Computed values

r2SCAN run on tetragonal Ti2MnIr (#123) finished: real dielectric function ε1(633 nm) = 16, ε2 at 633 nm = 35
r2SCAN run on orthorhombic MnAmS3 (#62) finished: density of electronic states at εF = 0.51 per eV per atom